Calculated properties

With harmonic transition-state theory on rev-vdW-DF2, we obtain for the reaction Rh(EtCp)(chd)* + H* → Rh(chd)* + EtCpH* on Rh(211) (EtCpH: 1-ethylcyclopentadiene, chd: 1,3-cyclohexadiene) (remark: this method missed its lab check on barriers; the path may rise further; only an estimate, as no saddle converged) a log10 of the site-normalized backward rate constant in s⁻¹ at unit coverages, 300 °C of -21.8.
Calculations on Ni thermal ALD on the Ni(111) surface with Ni(acac)2 as the precursor and H2O as the co-reactant (doses: 10 Pa for 2 s then 100 Pa for 10 s, with 5 s purges, acac: acetylacetonate) with a mean-field microkinetic model on optB88-vdW//rev-vdW-DF2 (worse than guessing on published processes) (remark: this model missed its lab check; the model has no sink for the precursor's carbon, so any that stays limits growth; no sign that the precursor is stable) yield a top of the ALD temperature window over a 50 to 400 °C sweep of 400 °C.
With r²SCAN, we obtain for a freestanding 0.71-nm-thick (111)-oriented thin film of Al-Sc compound Al3Sc (Pm-3m) (3 atomic layers, with 3.5 F atoms/nm² adsorbed in an ordered layer on the top face, 300 K, current along [10-1]) (remark: not checked against measurements) a fraction of bulk conductivity at the same constant scattering time of 0.226.
With rev-vdW-DF2, we obtain for the reaction Co(CH2CHCH2)(CO)3* → Co(CH2CHCH)(CO)3* + H* on Si-terminated CoSi2(111) precovered with 8.1 H per nm² (1.49 nm² cell) (remark: this method missed its lab check on clean surfaces' barriers; the layer has a lower arrangement that the search missed; the barrier may be far too high, as the path may not begin at the reactant's lowest pose; any barrier to entering the layer is left out) an energy of the activated complex relative to the reactant in the gas phase of -0.32 eV.
With LAK + Landauer transport, we obtain for Mg at the Σ19 (116)[1-10] symmetric tilt grain boundary in bcc Mo (substituting for Mo, 1.63 solute atoms per nm²) (remark: the same calculation in r2SCAN missed its lab check on pure metals' clean boundaries; may not be converged) a RA_doped − RA_clean of 0.013 fΩ m², an ASR (area-specific resistance) of 0.910 fΩ m², a mean electron reflection probability of 52.0 % and a Landauer conductance per unit area of 0.5713 ×10¹⁵ S/m².
With RPBE, we obtain for tantalum segregated at the Mo(110)∥Ti(0001) coincidence interface (one solute atom per 1.05 nm², matched at 15:14 surface cells, rotated by 0.4°, Ti strained by 1.4% and -0.6%) (remark: not checked against measurements; an idealized interface, with no sites tried inside the Ti; the partner has distorted) an energy change on moving the solute from a substitutional site in bulk Mo to the most stable segregation site of 0.11 eV.
Calculations on polar orthorhombic (Pca21) ZrO2 with Sr on 6.25% of the cation sites and Ta on 12.5% of the cation sites (stress-free, one quasi-random Zr26Ta4Sr2O64 cell, uniform polarization reversal with oxygen crossing the cation planes, through Pbcm) with r²SCAN (remark: not checked against measurements) yield an energy barrier to polarisation reversal, ΔE_b of 146.1 meV per formula unit, an energy difference between the reversed and initial states at fixed dopant positions of 2.3 meV per formula unit and a P_s along c (ΔP/2) of 74.8 μC cm⁻².
Calculations on gaseous Ru((CH3)3CNH)Cl3 with r2SCAN-D4//ωB97X-D3(BJ) yield a singlet–triplet energy difference (triplet minus singlet) of 18.1 kJ/mol.
Calculations on layered hexagonal (held flat) Al0.75Sc0.25N with Ca on 8.33% of the cation sites and Zr on 8.33% of the cation sites (stress-free, one quasi-random Al28Sc12Zr4Ca4N48 cell) with r²SCAN (remark: the same calculation in HSE06 missed its lab check) yield a computed band gap (counting any defect levels) of 1.67 eV.
Calculations on gaseous GaEtCl (name: chloro(ethyl)gallium) with binary-encounter-Bethe (BEB) theory on G0W0 levels//ωB97X-D3(BJ) (remark: not checked against measurements) yield an electron-impact ionisation rate coefficient for Maxwellian electrons at kT = 2 eV of 4.7e-16 m³/s, an electron-impact ionisation rate coefficient for Maxwellian electrons at kT = 3 eV of 3.3e-15 m³/s, an electron-impact ionisation rate coefficient for Maxwellian electrons at kT = 5 eV of 2e-14 m³/s and an electron-impact ionisation rate coefficient for Maxwellian electrons at kT = 10 eV of 9.7e-14 m³/s.
Calculations on the loss of H⁺ from [Co(C2O4)(H2O)4]⁺ to give [Co(C2O4)(OH)(H2O)3] in water (ligand, in any protonation state: oxalate) with PBE0-D3(BJ)/SMD//B3LYP-D4 with no outer waters and a literature proton hydration energy (remark: the same calculation in ωB97M-V/SMD missed its lab check; the method's mean absolute error on like measurements is 4.1 log units) yield an acid ionization constant (pK_a) at 25 °C of 0.8.
With RPBE//r2SCAN+rVV10, we obtain for the reaction O-H* + SiMe3(NHSiMe3) + MeNH2 → O-SiMe3* + SiMe3(NH2) + MeNH2 (first ligand exchange) on α-cristobalite SiO2(101) with 4.9 single silanols per nm² (1.63 nm² cell) (remark: r2SCAN+rVV10 missed its lab check on barriers; a higher saddle may lie on the way; a lower path may exist; the saddle covers only a later part of the step) an activation energy from the adsorbed state of 1.10 eV, a barrier height measured from the separated reactants of 0.99 eV and an effective barrier with desorption included (largest climb from any state to a later one along the reaction path) of 1.10 eV.
With r²SCAN, we obtain for Pt migration by the interstitial mechanism in CuAu-I ordered InGaAs2 (P-4m2) (an ordered alloy, path: the lowest for long-range travel, charge 0) (remark: not checked against measurements) an activation barrier for hopping of 0.68 eV.
Calculations on Si on Hf's site next to a vacancy of Hf in HfZrO4 (Pc) (polar orthorhombic phase, Hf and Zr in alternate (001) planes, charge -4, C1 symmetry, local vibrational mode: the highest of 3, mainly a stretch of O-Si) with HSE06 at r2SCAN's lattice (remark: its lab check passed, but had no case like this) yield an ω_harm of 1052 cm⁻¹.
Calculations on substitutional N on the O site complexed with a Si antisite on the Hf site (NO–SiHf) in hafnon (HfSiO4) (charge -2, spin 1/2, about C1 symmetry, nucleus: O with 2 Si at 1.65 to 1.79 Å and 1 Hf at 2.22 Å, 1.79 Å from the atom with the most spin) with PBEsol on HSE06 geometries yield an isotropic ¹⁷O hyperfine constant A_iso of -17.5 MHz, a uniaxial hyperfine constant b of the oxygen-17 nucleus (A∥ = a + 2b) of -6.09 MHz, a C_Q(¹⁷O) of 3.71 MHz and a spin-up minus spin-down electron count in the atom's Voronoi cell of 0.036 electrons.
Calculations on the band of the Mo-O stretch of O bonded to Mo and Si (mixed with the Si-O stretch of O bonded to Mo and Si; one mode per cell) at the reacting site after the step O-H* + MoO2Cl2 → O-MoO2Cl* + HCl on Si(100)-(2×1):H,OH (one of each per dimer, OH at the same end of every dimer in a row) (1.2 nm² cell) with GGA-PBEsol (remark: not checked against measurements; the product may have lower forms; rough, from few k-points) yield an in-plane infrared intensity I_x + I_y per cell of 32 km/mol.
With r2SCAN ΔSCF, we obtain for an O atom (neighbours Ga at 1.89 Å (which has 4 O), Ga at 1.93 Å (4 O), Ga at 1.94 Å (4 O); 2.34 Å from the defect) at an O vacancy (charge 0; the missing O was bonded to 2 In and 2 Ga; nearest metals In at 2.0 Å, Ga at 2.0 Å, Ga at 2.4 Å, In at 2.9 Å and In at 3.4 Å) in amorphous In-Ga oxide (In:Ga = 1:1) (remark: not checked against measurements; a learned potential made the glass) a core-electron binding energy shift ΔCEBE of O 1s from the O mean in the defect-free film of 0.98 eV.
Calculations on gaseous RhCp(CO)(SMe2) (name: carbonyl(cyclopentadienyl)(dimethyl sulfide)rhodium) with binary-encounter-Bethe (BEB) theory on G0W0 levels//ωB97X-D3(BJ) (remark: not checked against measurements) yield an electron-impact ionisation rate coefficient for Maxwellian electrons at kT = 2 eV of 2.3e-15 m³/s, an electron-impact ionisation rate coefficient for Maxwellian electrons at kT = 3 eV of 1.2e-14 m³/s, an electron-impact ionisation rate coefficient for Maxwellian electrons at kT = 5 eV of 6e-14 m³/s and an electron-impact ionisation rate coefficient for Maxwellian electrons at kT = 10 eV of 2.6e-13 m³/s.
Calculations on an unsupported 6-cation-layer (010) slab cleaved from ferroelectric o-HfO2 (Pca21) (polar axis c, 2×1 cell, bare, doped with 2 N for O and 1 O vacancy per 53 Å² cell, dopants in the outermost cation layer at the face with the higher vacuum level before doping) with r2SCAN on r2SCAN+rVV10 geometries (remark: not checked against measurements) yield a N solution energy E_sol (NH3 as source, H2O as by-product) of 2.678 eV per N and a Δ(ΔE_vac) on doping (higher minus lower vacuum-level face of the undoped film) of -0.33 eV.
With r2SCAN+rVV10, we obtain for a wurtzite Al0.67Sc0.33N(0001) film sandwiched between two Pt(111) electrodes under short-circuit boundary conditions (8 cation planes thick, ordered alloy with zigzag chains of the rarer cation, fcc Pt strained to fit the film, single domain, with 1/3 F added for each outermost cation at its top interface, polarized toward the top interface, at the interface that the polarization points away from) (remark: not checked against measurements) an area-normalised count of contacts from film nitrogen to electrode platinum of 10.9 per nm², a length of the shortest contact between nitrogen in the film and platinum in the electrode of 2.09 angstrom, a ⟨d⟩ of N(film)–Pt(electrode) contacts of 2.13 angstrom, an area-normalised count of contacts from film scandium to electrode platinum of 14.5 per nm², a length of the shortest contact between scandium in the film and platinum in the electrode of 2.64 angstrom and a ⟨d⟩ of Sc(film)–Pt(electrode) contacts of 3.30 angstrom.
With B3LYP-D4/C-PCM, we obtain for the second transition state in the aqueous cleavage of the W-N bond of WO2(OH)-NHWO2OH (a cluster model of the oxidised surface of a nitride of W) by HF2⁻ (3 further explicit waters, etchant at 1 mol/L, a path on which the metal first binds the new group; at this point: W-N breaks) a tungsten–nitrogen separation along the bond to the leaving group of 3.218 angstrom and an imaginary frequency (absolute value) of 61 cm⁻¹.
With DFT-LDA, we obtain for a bilayer of MoSiGeN4 (N-Si-N-Mo-N-Ge-N from the bottom) on MoSiGeN4 (N-Ge-N-Mo-N-Si-N from the bottom) sliding from AbBcBbA BaAcAaB to AbBcBbA CbBaBbC stacking (sites lettered from the bottom, anions in capitals) (remark: not checked against measurements; the LDA lacks long-range dispersion) an interlayer binding energy (in AbBcBbA BaAcAaB stacking) of 13.32 meV/Å².
Calculations on an O atom (bonded to 3 In; 3.09 Å from the defect) at interstitial H (charge +1; as a hydroxyl; nearest metals Ga at 2.4 Å, In at 2.6 Å, Ga at 2.7 Å, Ga at 2.7 Å and In at 3.2 Å) in amorphous In-Ga-Zn oxide (In:Ga:Zn = 3:2:1) with LAK on r2SCAN geometries (remark: such values missed their lab check; a learned potential made the glass) yield a NQCC C_Q for ¹⁷O of 5.19 MHz.
With PBE0-D3(BJ)//ωB97X-D3(BJ), we obtain for the Ga(CH3)2F···SiF3CH3 product complex formed by gas-phase ligand exchange between Ga(CH3)3 and SiF4 (singlet) (remark: not checked against measurements) an enthalpy relative to the separated reactants at 298 K of -35.7 kJ/mol.